Simulation summary

Calculations on the reaction Cu(Me2amd)* + H(Me2amd)(g) → Cu(Me2amd)2* + H* (on O) (Me2amd = N,N'-dimethylacetamidinate) at a top Cu atom (originally bonded to 3 O) on clean (111) surface of CuO (1.39 nm² cell) with rev-vdW-DF2//r2SCAN+rVV10 (remark: not checked against measurements; a state may be metastable; crowded by its periodic images; its electronic state is in doubt; r2SCAN+rVV10 distorts this crystal's cell) yield a reaction energy of the ligand's uptake of -0.49 eV.

Calculations on the reaction Cd* + CO(g) → Cd(CO)* at a top Cd atom (originally bonded to 7 F) on CdF<sub>2</sub> (111) (1.50 nm² cell) with RPBE//r2SCAN+rVV10 (remark: not checked against measurements) yield a reaction energy of the ligand's uptake of 0.00 eV.